Computed values

crystal, symmetry, system, theory, remark, result
ZrSn3S4Se4, P2/m, -, r²SCAN+rVV10, -, calculated smallest valence-to-conduction band gap at the same k-point 0.963 eV
AlFeCu2O4, P-3m1, "biaxially strained by +3% in the (10-10) plane, cell otherwise fixed", GGA-PBEsol, doubtful, E_strain 25.93 meV atom⁻¹